First-principles data

O/GaAs(110) with 26.6 O atoms nm⁻² adsorbed on the originally clean surface, periodic surface cell, 1.35 nm² in area by r²SCAN+rVV10 (remark: a rebuilt layer, which a real surface needn't reach; from a provisional projection) → ⟨ICOHP⟩ of intact Ga–As back bonds, before modification, surface Ga sites taking up 1 added O -4.91 eV, post-modification mean ICOHP of surviving back bonds to As at surface Ga bonded to 1 added O -4.87 eV